Simulation summary

PET-OMat-S (machine-learned potential) predicts that HgCdSeTe (space group Pmm2) (Pmm2 order with 67% unlike pairs) has an energy difference ΔE with respect to the P-4m2 ordered configuration of 1.491 meV/atom.

DFT-PBEsol predicts that Cs2BaCdAs2 (space group Pccm) has an energy difference ΔE with respect to the P-4m2 ordered configuration of -4.188 meV/atom.

PBE0 gives Rb2CaMgSb2 (space group Ima2) (remark: doubtful: it includes the strain energy of another functional's geometry) an energy difference ΔE with respect to the P-4m2 ordered configuration of 2.824 meV/atom.

DFT-r2SCAN predicts that In4PAsSb2 (space group I-42m) has an energy difference ΔE with respect to the P-4m2 ordered configuration of -6.822 meV/atom.

revPBE0 predicts that Hg4SSe2Te (space group I-42m) (remark: doubtful: it includes the strain energy of another functional's geometry) has an energy difference ΔE with respect to the P-4m2 ordered configuration of 2.037 meV/atom.